DFT results

(CH3)2NNH2 adsorbed on a Rh(111) slab already carrying 2.5 Me-amd per nm², 1.57 nm² cell, Me-amd: N,N'-dimethylacetamidinate by rev-vdW-DF2 -> d_min(N–Rh), adsorbate N to surface Rh 2.13 angstrom, intramolecular C–N bond length of the adsorbed species 1.47 angstrom, N-N bond length of the adsorbed species 1.47 angstrom